First-principles data

| Formula | Symmetry | System | Method | Remark | Result |
|---|---|---|---|---|---|
| the reaction RuO4* → RuO3* + O* on Ru(0001) precovered with 7.9 CO per nm² | - | 1.02 nm² cell | optB88-vdW//rev-vdW-DF2 | the same calculation in rev-vdW-DF2 missed its lab check on clean surfaces' barriers; the clean surface's value is doubtful; the top lies below the separated reactants or products | ETS(covered) − ETS(clean), both relative to the gas phase 1.13 eV |
| GaAs | No. 216 | 60° perfect dislocation, Burgers vector 1/2⟨110⟩, line along ⟨110⟩, glide plane (111), core structure: Ga core: glide set, with a 5/7 ring and a single period; As core: glide set, with a 5/7 ring and its core atoms paired along the line, dipole array with cores 20 Å apart | r²SCAN | not checked against measurements | smallest bond angle in the arsenic-core dislocation structure 73 °; maximum bond angle at the As core 155 °; minimum relative change in atomic Voronoi volume at the As core, relative to bulk -7.6 %; max. ΔV/V_bulk of the atomic Voronoi cells at the As core 14.5 % |